interstitial oxygen near the interface between amorphous HfO₂ and the underlying amorphous In₂O₃ (0.0 Å into amorphous HfO₂ from interface 1, bonded to 1 Hf + 2 O at charge +2 and to 2 Hf + 1 In at charge -2) was studied in HSE06 (remark: one site in one model; shallow levels aren't counted), where its stable defect charge at E_F − E_V = 0, with E_V that of a-In₂O₃ equals 2 e and its charge state of lowest formation energy at the conduction band minimum of amorphous In₂O₃ equals -2 e.